First-principles data

According to MACE-MPA-0 (machine-learned potential), PuIn₂ (Fd3̄m) has a lowest optical phonon frequency at Γ (imaginary shown as negative) of 23.21 cm-1.
At the PET-OMAD-S (machine-learned potential) level, ordered Sn₀.₅Si₀.₅Pb₃ (Amm2) shows a lowest optical phonon frequency at Γ (imaginary shown as negative) of 14.95 cm-1.
According to DFT (PBEsol), TiTaMoCo (F4̄3m) has a lowest optical phonon frequency at Γ (imaginary shown as negative) of 183.0 cm-1.
At the r2SCAN meta-GGA level, bunsenite (NiO) (+1.6% biaxial strain in the (001) plane) (remark: not the ground state) shows a lowest optical phonon frequency at Γ (imaginary shown as negative) of 210.7 cm-1.
According to BLYP, Sr₂CaSnO (P4/mmm) has a lowest optical phonon frequency at Γ (imaginary shown as negative) of 69.55 cm-1.
According to PET-OMat-S (machine-learned potential), TaPd₂Cu (P4/mmm) has a lowest optical phonon frequency at Γ (imaginary shown as negative) of 107.8 cm-1.
According to MACE-MPA-0 (machine-learned potential), CaPbCu₄O₆ (Pmm2) has a lowest optical phonon frequency at Γ (imaginary shown as negative) of 36.62 cm-1.
According to DFT (PBEsol), WMnFeZn (F-43m) has a lowest optical phonon frequency at Γ (imaginary shown as negative) of 170.6 cm-1.
At the r2SCAN+D3(BJ) level, CH₃N₃O₂Se (P1̄) (at 8 GPa) shows a lowest optical phonon frequency at Γ (imaginary shown as negative) of 60.31 cm-1.
According to r2SCAN+D3(BJ), C8H2I4O4 (C2/m) has a lowest optical phonon frequency at Γ (imaginary shown as negative) of 24.91 cm-1.
According to PET-OMat-S (machine-learned potential), Ni₄PdAl₃ (P4/mmm) has a lowest optical phonon frequency at Γ (imaginary shown as negative) of 138.1 cm-1.
According to SevenNet-0 (machine-learned potential), CoNiAl₆ (R3m) has a lowest optical phonon frequency at Γ (imaginary shown as negative) of 46.61 cm-1.
According to PET-OMat-S (machine-learned potential), La₆InPb₂ (P6̄2m) has a lowest optical phonon frequency at Γ (imaginary shown as negative) of 26.56 cm-1.
According to PET-OMat-S (machine-learned potential), RhCuAl₄ (C2/m) has a lowest optical phonon frequency at Γ (imaginary shown as negative) of 104.8 cm-1.
According to PET-MAD-S 1.6 (machine-learned potential), BeAg2SnSe4 (I-42m) has a lowest optical phonon frequency at Γ (imaginary shown as negative) of 46.72 cm-1.
At the DFT (PBEsol) level, a 2D form of TaS₂ shows a lowest optical phonon frequency at Γ (imaginary shown as negative) of 226.5 cm-1.